When MgCd4Te5 (P3m1, trigonal) is calculated with G0W0 from r2SCAN (with r2SCAN's spin-orbit coupling added), the theoretical spin-orbit-corrected G0W0 minimum direct gap is 1.73 eV and the theoretical ΔEg (direct minus fundamental, SOC-corrected G0W0) is 0.00 eV. We ran G0W0 from r2SCAN (with r2SCAN's spin-orbit coupling added) on CaPbAl4O8 (Imm2, orthorhombic) and found that its theoretical spin-orbit-corrected G0W0 minimum direct gap is 5.95 eV and its theoretical ΔEg (direct minus fundamental, SOC-corrected G0W0) is 0.06 eV. When Ag3PTe4 (Pmn21, orthorhombic) is calculated with G0W0 from r2SCAN (with r2SCAN's spin-orbit coupling added), the theoretical spin-orbit-corrected G0W0 minimum direct gap is 0.38 eV and the theoretical ΔEg (direct minus fundamental, SOC-corrected G0W0) is 0.00 eV. When Mg2CdZnS4 (I-42m, tetragonal) is calculated with G0W0 from r2SCAN (with r2SCAN's spin-orbit coupling added), the theoretical spin-orbit-corrected G0W0 minimum direct gap is 4.10 eV and the theoretical ΔEg (direct minus fundamental, SOC-corrected G0W0) is 0.00 eV. We ran G0W0 from r2SCAN (with r2SCAN's spin-orbit coupling added) on Mg3SeS2 (Cc, monoclinic) and found that its theoretical spin-orbit-corrected G0W0 minimum direct gap is 5.03 eV and its theoretical ΔEg (direct minus fundamental, SOC-corrected G0W0) is 0.00 eV. When Cd3TeS2 (Fdd2, orthorhombic) is calculated with G0W0 from r2SCAN (with r2SCAN's spin-orbit coupling added), the theoretical spin-orbit-corrected G0W0 minimum direct gap is 1.82 eV and the theoretical ΔEg (direct minus fundamental, SOC-corrected G0W0) is 0.00 eV. We ran G0W0 from r2SCAN (with r2SCAN's spin-orbit coupling added) on AgBS2 (I-42d, tetragonal) and found that its theoretical spin-orbit-corrected G0W0 minimum direct gap is 3.33 eV and its theoretical ΔEg (direct minus fundamental, SOC-corrected G0W0) is 0.17 eV. We ran G0W0 from r2SCAN (with r2SCAN's spin-orbit coupling added) on Rb3Au3Sb2 (R-3m, rhombohedral) and found that its theoretical spin-orbit-corrected G0W0 minimum direct gap is 1.97 eV and its theoretical ΔEg (direct minus fundamental, SOC-corrected G0W0) is 0.20 eV. When GaVO4 (I-4, tetragonal) is calculated with G0W0 from r2SCAN (with r2SCAN's spin-orbit coupling added), the theoretical spin-orbit-corrected G0W0 minimum direct gap is 6.32 eV and the theoretical ΔEg (direct minus fundamental, SOC-corrected G0W0) is 0.25 eV. When Mg3Hg2Se5 (Imm2, orthorhombic) is calculated with G0W0 from r2SCAN (with r2SCAN's spin-orbit coupling added), the theoretical spin-orbit-corrected G0W0 minimum direct gap is 2.19 eV and the theoretical ΔEg (direct minus fundamental, SOC-corrected G0W0) is 0.00 eV. When InSbSe (Pnma, orthorhombic) is calculated with G0W0 from r2SCAN (with r2SCAN's spin-orbit coupling added), the theoretical spin-orbit-corrected G0W0 minimum direct gap is 1.52 eV and the theoretical ΔEg (direct minus fundamental, SOC-corrected G0W0) is 0.16 eV. When Sr8As5Br (I-4, tetragonal) is calculated with G0W0 from r2SCAN (with r2SCAN's spin-orbit coupling added), the theoretical spin-orbit-corrected G0W0 minimum direct gap is 2.18 eV and the theoretical ΔEg (direct minus fundamental, SOC-corrected G0W0) is 0.00 eV. When Zn2TeSe (R3m, rhombohedral) is calculated with G0W0 from r2SCAN (with r2SCAN's spin-orbit coupling added), the theoretical spin-orbit-corrected G0W0 minimum direct gap is 1.63 eV and the theoretical ΔEg (direct minus fundamental, SOC-corrected G0W0) is 0.00 eV. When chalcopyrite BeSnP2 is calculated with G0W0 from r2SCAN (with r2SCAN's spin-orbit coupling added), the theoretical spin-orbit-corrected G0W0 minimum direct gap is 1.88 eV and the theoretical ΔEg (direct minus fundamental, SOC-corrected G0W0) is 0.09 eV. We ran G0W0 from r2SCAN (with r2SCAN's spin-orbit coupling added) on Ag2CdSiTeS3 (Cm) and found that its theoretical spin-orbit-corrected G0W0 minimum direct gap is 1.85 eV and its theoretical ΔEg (direct minus fundamental, SOC-corrected G0W0) is 0.18 eV. We ran G0W0 from r2SCAN (with r2SCAN's spin-orbit coupling added) on Bi3SbTe6 (P21/m) and found that its theoretical spin-orbit-corrected G0W0 minimum direct gap is 0.64 eV and its theoretical ΔEg (direct minus fundamental, SOC-corrected G0W0) is 0.03 eV. We ran G0W0 from r2SCAN (with r2SCAN's spin-orbit coupling added) on GeSiS4 (I-4, tetragonal) and found that its theoretical spin-orbit-corrected G0W0 minimum direct gap is 4.37 eV and its theoretical ΔEg (direct minus fundamental, SOC-corrected G0W0) is 0.30 eV. When Tl2InGaTe4 (I-42m, tetragonal) is calculated with G0W0 from r2SCAN (with r2SCAN's spin-orbit coupling added), the theoretical spin-orbit-corrected G0W0 minimum direct gap is 1.14 eV and the theoretical ΔEg (direct minus fundamental, SOC-corrected G0W0) is 0.05 eV. We ran G0W0 from r2SCAN (with r2SCAN's spin-orbit coupling added) on Al2SbP (P-4m2, tetragonal) and found that its theoretical spin-orbit-corrected G0W0 minimum direct gap is 1.38 eV and its theoretical ΔEg (direct minus fundamental, SOC-corrected G0W0) is 0.00 eV. We ran G0W0 from r2SCAN (with r2SCAN's spin-orbit coupling added) on Sr2ZnMoO6 (I4/m, tetragonal) and found that its theoretical spin-orbit-corrected G0W0 minimum direct gap is 4.13 eV and its theoretical ΔEg (direct minus fundamental, SOC-corrected G0W0) is 0.15 eV. When elpasolite Cs2NaLaBr6 (Fm-3m) is calculated with G0W0 from r2SCAN (with r2SCAN's spin-orbit coupling added), the theoretical spin-orbit-corrected G0W0 minimum direct gap is 6.97 eV and the theoretical ΔEg (direct minus fundamental, SOC-corrected G0W0) is 0.00 eV. We ran G0W0 from r2SCAN (with r2SCAN's spin-orbit coupling added) on BiCd2O2(AsO4) (Cmc21) and found that its theoretical spin-orbit-corrected G0W0 minimum direct gap is 4.26 eV and its theoretical ΔEg (direct minus fundamental, SOC-corrected G0W0) is 0.05 eV. We ran G0W0 from r2SCAN on zinc-blende BeS (F-43m) and found that its theoretical spin-orbit-corrected G0W0 minimum direct gap is 7.63 eV and its theoretical ΔEg (direct minus fundamental, SOC-corrected G0W0) is 2.75 eV. We ran G0W0 from r2SCAN (with r2SCAN's spin-orbit coupling added) on ZrW2O8 (P-3m1) and found that its theoretical spin-orbit-corrected G0W0 minimum direct gap is 5.64 eV and its theoretical ΔEg (direct minus fundamental, SOC-corrected G0W0) is 0.00 eV. When TlBF4 (Pnma) is calculated with G0W0 from r2SCAN (with r2SCAN's spin-orbit coupling added), the theoretical spin-orbit-corrected G0W0 minimum direct gap is 9.14 eV and the theoretical ΔEg (direct minus fundamental, SOC-corrected G0W0) is 0.09 eV. When YMoN3 (C2/c, monoclinic) is calculated with G0W0 from r2SCAN (with r2SCAN's spin-orbit coupling added), the theoretical spin-orbit-corrected G0W0 minimum direct gap is 3.27 eV and the theoretical ΔEg (direct minus fundamental, SOC-corrected G0W0) is 0.19 eV. When B3 MgS is calculated with G0W0 from r2SCAN, the theoretical spin-orbit-corrected G0W0 minimum direct gap is 5.55 eV and the theoretical ΔEg (direct minus fundamental, SOC-corrected G0W0) is 0.00 eV. We ran G0W0 from r2SCAN (with r2SCAN's spin-orbit coupling added) on KZnAs (P63/mmc) and found that its theoretical spin-orbit-corrected G0W0 minimum direct gap is 1.27 eV and its theoretical ΔEg (direct minus fundamental, SOC-corrected G0W0) is 0.00 eV. When InGaS3 (Cmc21, orthorhombic) is calculated with G0W0 from r2SCAN (with r2SCAN's spin-orbit coupling added), the theoretical spin-orbit-corrected G0W0 minimum direct gap is 3.16 eV and the theoretical ΔEg (direct minus fundamental, SOC-corrected G0W0) is 0.15 eV. When CaIn2Se4 (R-3m, rhombohedral) is calculated with G0W0 from r2SCAN (with r2SCAN's spin-orbit coupling added), the theoretical spin-orbit-corrected G0W0 minimum direct gap is 1.20 eV and the theoretical ΔEg (direct minus fundamental, SOC-corrected G0W0) is 0.00 eV. When pyrochlore Cd2Ta2O7 is calculated with G0W0 from r2SCAN (with r2SCAN's spin-orbit coupling added), the theoretical spin-orbit-corrected G0W0 minimum direct gap is 4.21 eV and the theoretical ΔEg (direct minus fundamental, SOC-corrected G0W0) is 0.42 eV. We ran G0W0 from r2SCAN (with r2SCAN's spin-orbit coupling added) on Mg2CdSe3 (Cmc21, orthorhombic) and found that its theoretical spin-orbit-corrected G0W0 minimum direct gap is 3.54 eV and its theoretical ΔEg (direct minus fundamental, SOC-corrected G0W0) is 0.00 eV.